Calculated properties

GaPdLi₂(110) (space group F4̄3m), 12.8 Å thin film by GGA-PBE → surface energy 0.99 J/m²
pyrite-type PdSb₂(111), 3.7 Å thin film by GGA-PBE (remark: doubtful: it includes the strain energy of another functional's geometry) → surface energy 0.36 J/m²